According to PBEsol, a two-dimensional crystal of Mo2Se2STe has a CBM depth below vacuum of 3.75 eV.

At the PBE level, the (11-20) surface of GeSi3 (P3m1) (7.7 Å film, hydrogen-capped) shows a CBM depth below vacuum of 2.99 eV.